CrCuO3SSr2 in No. 129, Ni substitutional on Cu, with 12.5% nickel
functional: EV93
remark: doubtful: the moment doesn't fit the electron count, so bands are partly filled on this k-mesh
net spin magnetic moment per cell: 23.81 μ_B
highest spin magnetic moment among all atomic sites: 2.724 μ_B

Al3AsPSb in No. 156, Ge substitutional on Sb, at a (0001) biaxial strain of +2.4% (ordered structure's axes), site fraction 1/4
functional: r2SCAN0
remark: doubtful
net spin magnetic moment per cell: 0.000 μ_B
highest spin magnetic moment among all atomic sites: 0.000 μ_B

InGa7P8 in I-4m2, Ge substituting for P (next to 4 Ga), 1 in 16
functional: r2SCAN+D3(BJ)-ATM
remark: doubtful
net spin magnetic moment per cell: 0.130 μ_B
highest spin magnetic moment among all atomic sites: 0.023 μ_B

FFeO3Se in No. 14, S substitutional on O (site 1 of 3), 1 in every 24 substituted
functional: DFT (r2SCAN)
remark: not the ground state
net spin magnetic moment per cell: 40 μ_B
highest spin magnetic moment among all atomic sites: 4.067 μ_B

AgCa2F8La in No. 139, Y substitutional on Ca, 1 in every 4 substituted
functional: DFT-PBEsol
remark: doubtful
net spin magnetic moment per cell: 0.333 μ_B
highest spin magnetic moment among all atomic sites: 0.034 μ_B

CdO3Zn2 in No. 6, neutral Cd vacancy defect (site 1 of 2), 24 atoms per supercell
functional: BLYP+D3(BJ)
net spin magnetic moment per cell: 1.962 μ_B
highest spin magnetic moment among all atomic sites: 0.440 μ_B

AsS2Sb2 in No. 12, Ni substitutional on Sb (3-fold site), 1 in every 12 substituted
functional: vdW-DF-cx
net spin magnetic moment per cell: 0.927 μ_B
highest spin magnetic moment among all atomic sites: 0.438 μ_B

CuNiTiW in No. 99, Zr substitutional on Ti, with 25% zirconium
functional: DFT (LDA)
remark: doubtful
net spin magnetic moment per cell: 0.000 μ_B
highest spin magnetic moment among all atomic sites: 0.000 μ_B

FeLa2NaO6 in No. 148, Mn substitutional on Fe, 1 in every 4 substituted
functional: DFT (r2SCAN)
net spin magnetic moment per cell: 11 μ_B
highest spin magnetic moment among all atomic sites: 2.494 μ_B

ordered CsSrAs0.5Sb0.5 in No. 99, neutral Cs antisite on the Sr site, 24 atoms per supercell
functional: HISS
net spin magnetic moment per cell: 1 μ_B
highest spin magnetic moment among all atomic sites: 0.355 μ_B

orthorhombic perovskite BaO3Ti, Er substitutional on Ti, 1 in every 8 substituted
functional: DFT-PBEsol
net spin magnetic moment per cell: 4 μ_B
highest spin magnetic moment among all atomic sites: 3.115 μ_B

Ga4Se3S in C2/m, neutral Se-on-Ga antisite (site 4 of 4), 32-atom cell
functional: rVV10
net spin magnetic moment per cell: 1 μ_B
highest spin magnetic moment among all atomic sites: 0.343 μ_B